DFT results

## Ge<sub>5</sub>C [#119], Ga atom occupying a C lattice site, 1 in 5
PET-MAD-S 1.6 (machine-learned potential) results
substitution energy: -2.97 eV

## Cd, thin film exposing the (001) face, about 11 Å thick, with Mn for the outermost Cd
vdW-DF2 results
net magnetic moment: 1.66 μB/atom

## AgCu<sub>2</sub>Sn [#31], (100) facet, 4.4 Å film
revPBE results
remark: doubtful: it includes the strain energy of another functional's geometry
surface energy: 0.65 J/m2

## NbWCo4 [F-43m], V substituting for W, 1 in 4
DFT-PBEsol results
density of states within about 0.4 eV of the Fermi level: 1.599 states/eV per atom
spin polarisation near the Fermi level: -4.48 %
net spin moment of the cell: 4.209 μB
largest spin moment on one atom: 0.309 μB